First-principles data

Formula & Symmetry & Case & Method & Site-exchange energy for two neighboring atoms [eV] \\
\hline
Hf3Ge & P42/n, no. 86 & paired Ge-on-Hf and Hf-on-Ge antisites, charge: 0 & r2SCAN & 3.27 \\
ordered Ge0.125Si0.875 & P-43m, no. 215 & paired Ge-on-Si and Si-on-Ge antisites, charge: 0 & r2SCAN & -0.01 \\
Zr6FeSb2 & P-62m, no. 189 & paired Fe-on-Sb and Sb-on-Fe antisites, charge: 0 & r2SCAN & 1.26 \\
gahnite (ZnAl2O4) & - & paired Al-on-Zn and Zn-on-Al antisites, charge: 0 & r2SCAN & 1.03 \\